## Si(100)-(2×1), with one H on each dimer atom, etch step (*Si)2(*SiH)SiH + HCl(g) → (*Si)2SiHCl + *SiH2 (HCl breaking the Si-Si dimer bond; doped with P; P in place of a subsurface Si, two bonds from the site), 1.18 nm² cell
rev-vdW-DF2//r2SCAN+rVV10 results
remark: r2SCAN+rVV10 missed its lab check on barriers; a state is metallic, and so sensitive to the k-mesh; for very heavy doping, and the dopant's effect is uncertain by about 0.1 eV
activation barrier relative to the adsorbed reactants: 1.19 eV
ΔE‡_overall (maximum of E_j − E_i with state j after state i): 1.19 eV

## amorphous In-Ga oxide (In:Ga = 1:1), H atom (neighbours Ga at 1.56 Å (which has 3 O), Ga at 2.08 Å (4 O); nearest O at 2.39 and 2.51 Å) at an O vacancy with one H 3.0 Å away (charge +1; as H on metal; the missing O was bonded to 2 In and 2 Ga; the metals nearest to the vacant site are In at 2.2 Å, Ga at 2.4 Å, Ga at 2.4 Å, In at 2.8 Å and Ga at 3.4 Å)
DFT-r2SCAN results
remark: such values missed their lab check, which had only other elements; a learned potential made the glass
²H C_Q: 0.076 MHz
electric field gradient asymmetry parameter: 0.20

## zinc-blende gallium arsenide, substitutional Sn impurity at the As site (SnAs), total magnetic moment 1 μB for q = 0 and 0 μB for q = -1
DFT-HSE06 results
E(0/-1) - E_VBM: 0.23 eV
E_CBM - E(0/-1): 1.12 eV
experiment: GaAs (zincblende, F-43m): defect level above the valence band = 167 meV (for Sn, deep acceptor), defect level above the valence band = 167 meV, or 0.167 eV (for Sn, acceptor)

## 2HF-mediated cleavage of the Si–N bond in the SiO_xN_y cluster Si(OSiH₃)₂(NH₂)–NHSiH₃ in aqueous solution, associative mechanism, 3 additional explicit waters, preformed etchant complex at 1 mol/L
r2SCAN-D4/SMD//B3LYP-D4 results
remark: this method missed its lab check
ΔG_PC relative to isolated reactants (T = 25 °C): -65.9 kJ/mol

## hydroxylated hexagonal La2O3(0001), with 10.0 OH per nm², reaction O-H* + O-Ta(NtBu)(NEt2)2* → (O)2Ta(NtBu)(NEt2)* + HNEt2 (later ligand exchange; following O-H* + Ta(NtBu)(NEt2)3 → O-Ta(NtBu)(NEt2)2* + HNEt2; the grafted Ta is bonded to one O and one OH of the surface), 1.20 nm² cell
RPBE//r2SCAN+rVV10 results
remark: not checked against measurements; may be largely strain; other bonds change too
E_rxn to fully separated products: -0.17 eV
ΔE_rxn (adsorbed products, before desorption): 0.47 eV
desorption energy of the gaseous product: -0.64 eV

## bare InP(110), band of the rock of CH3 bonded to Si (mixed with the antisymmetric Si-C stretch of CH3 bonded to Si; the 4th highest in wavenumber of 4 such; 2 modes per cell) at the reacting site after the step SiMe3(NMe2) → SiMe3* + NMe2*, 1.5 nm² cell
r2SCAN+rVV10 results
remark: not checked against measurements; the product may have lower forms
IR intensity per cell from the dynamic dipole normal to the surface: 0.1 km/mol

## the gas-phase dissociative electron attachment e⁻ + Zr(OMe)4(OMe2) → Zr(OMe)4⁻ + Me2O
r2SCAN-D4//ωB97X-D3(BJ) results
remark: not checked against measurements
thermochemical threshold at 0 K: 0.80 eV

## zinc-blende aluminum phosphide, vacancy on the Al sublattice, charge state -3
PBEsol (partly with r2SCAN force constants) + T-matrix results
remark: not checked against measurements; the defect's scattering is probably a little low; a charged defect's resonance can depend on the cell's size; the change in the bonds probably reaches beyond the atoms calculated; a lower structure may have been missed; this charge state may not be the stable one
lowest resonant phonon-scattering frequency, sharp or broad, from the scattering phase shifts: 4.5 THz